Simulation summary

Within r2SCAN, the (110) surface of Sn$_{2}$Ca$_{2}$AsP in P4mm, #99 (11.8 Å slab) is found to have an average DOS within approximately ±0.2 eV of the Fermi level of 0.261 states/eV per atom. Within r2SCAN, the (100) surface of Ga$_{3}$PtMg in I4mm, #107 (5.7 Å slab) (remark: doubtful) is found to have an average DOS within approximately ±0.2 eV of the Fermi level of 0.454 states/eV per atom. Within r2SCAN, the (11$\bar{2}$0) surface of AlAuHf in P$\bar{6}$m2, #187 (6.6 Å slab) is found to have an average DOS within approximately ±0.2 eV of the Fermi level of 0.736 states/eV per atom. Pd$_{4}$LaCaGe$_{2}$ in P$\bar{6}$m2, #187 was studied in PBEsol, where its average DOS within approximately ±0.2 eV of the Fermi level equals 0.577 states/eV per atom, its G$_{H}$ equals 32.87 GPa, its isotropic Young's modulus in the Voigt–Reuss–Hill (VRH) scheme equals 86.58 GPa, its c$_{11}$ equals 168.3 GPa, its c$_{12}$ equals 86.70 GPa and its c$_{13}$ equals 48.44 GPa. The (110) surface of CuYSi$_{3}$ in P2/m, #10 (8.4 Å slab) was studied in HSE06, where its average DOS within approximately ±0.2 eV of the Fermi level equals 0.159 states/eV per atom. The (110) surface of MoTa$_{2}$ in I4/mmm, #139 (6.8 Å slab) was studied in HSE06, where its average DOS within approximately ±0.2 eV of the Fermi level equals 0.802 states/eV per atom. The (11$\bar{2}$0) surface of ZnAg$_{2}$Sr in R3m, #160 (6.8 Å slab) was studied in MS-B86bl (remark: doubtful: the cells may differ in a second way, such as a distortion that only some of them made, so their differences needn't come from the stated change), where its average DOS within approximately ±0.2 eV of the Fermi level equals 0.498 states/eV per atom. A (110) film of Mo$_{3}$W$_{2}$ (about 9 Å thick, with cobalt in place of the outermost molybdenum) was studied in PBEsol, where its average DOS within approximately ±0.2 eV of the Fermi level equals 1.018 states/eV per atom, its near-E$_{F}$ spin polarization equals 3.58 % and its maximum local spin moment equals 1.114 μB.